Q: What does r²SCAN+rVV10 give for a neutral Ti vacancy (site 1 of 2) in Ti6C5F (C2/m) (36-atom cell, from the pure elements)?
A: The ΔEf is 6.40 eV.

Task: estimate the DFT-HSE06 result for a neutral V-on-Ir antisite in V7Ir (I4/mmm) (32-atom cell, V-rich) (remark: doubtful: it includes the strain energy of another functional's geometry).
Answer: ΔEf -0.05 eV

Q: What does DFT-r2SCAN give for neutral copper on the titanium site (next to 8 Ru) in Ti-Ru-Cu compound Ti3Ru2Cu (P4/mmm) (24-atom cell, from the pure elements)?
A: The ΔEf is 2.01 eV.

Task: estimate the DFT-HSE06 result for a neutral interstitial copper atom in InGa2B2Sb5 (Cm) (30-atom cell, from the pure elements) (remark: doubtful: it includes the strain energy of another functional's geometry).
Answer: ΔEf 1.79 eV